Simulation summary

| crystal | space group | method | remark | energy of mixing ΔE_mix (reference states: K3ScF6 and K3ScH6, both in space group C2/m) [meV/atom] |
|---|---|---|---|---|
| F2H4K3Sc | P-1 | HSE06 hybrid DFT | doubtful: the cell and its end members may not have kept one structure | 0.919 |